* (Bi2O3)0.073(Al2O3)0.045(TeO2)0.883 glass: r²SCAN+rVV10 (remark: a learned potential made the glass) cv (harmonic, 100 K) 0.176 kJ/(kg K), cv (harmonic, 150 K) 0.241 kJ/(kg K), cv (harmonic, 200 K) 0.290 kJ/(kg K), cv (harmonic, 250 K) 0.326 kJ/(kg K), cv (harmonic, 300 K) 0.352 kJ/(kg K), cv (harmonic, 400 K) 0.387 kJ/(kg K)
* Ge23Te35Se42 glass: r²SCAN+rVV10 (remark: a learned potential made the glass) cv (harmonic, 500 K) 0.259 kJ/(kg K), cv (harmonic, 600 K) 0.261 kJ/(kg K)
* Ge24Sb36Te26S14 glass: r²SCAN+rVV10 (remark: a learned potential made the glass) cv (harmonic, 500 K) 0.248 kJ/(kg K), cv (harmonic, 600 K) 0.249 kJ/(kg K)
* (SnO2)0.62(ZnO)0.24(HfO2)0.14 glass: r²SCAN+rVV10 (remark: a learned potential made the glass) cv (harmonic, 500 K) 0.433 kJ/(kg K), cv (harmonic, 600 K) 0.447 kJ/(kg K)